Crystal  Symmetry  System  Theory  Remark  Theoretical band-gap energy [eV]
NOClF4  No. 108  at 1 GPa  HSE06+D3  -  3.74
Al2Ga2STe5  Cm  -  DFT (r2SCAN)  -  0.42
Sr2Zn4GeSi3  No. 115  +2% (001) biaxial strain, out-of-plane dimension fixed  PBEsol+D3  -  0.00
Mo2S2SeTe  -  sheet, under an in-plane biaxial strain of +1.6%  HSE12s  -  1.59
TaNb3B4  No. 221  uniaxially strained by -1.6% along [110]  DFT (LDA)  -  0.00
Mg3Zr2TaZn3Sn3  No. 2  P-1 ordered phase, 56% dissimilar pairs  hybrid DFT (HSE06)  -  0.00
InGa3Te2Se2  No. 8  uniaxially strained by -3% along [010]  TASK  -  1.35
Pb5CdSn2Se8  No. 8  -  hybrid DFT (HSE06)  -  0.80
Sc3AlO  Pm-3m  +1.5% biaxial strain in the (111) plane  DFT-PBEsol  -  0.00
TiFe3Al2  No. 123  -  BLYP  -  0.00
Fe7Cu  No. 225  -  DFT-PBEsol  doubtful  0.00
BaIrGa2  No. 65  -  DFT (r2SCAN)  -  0.00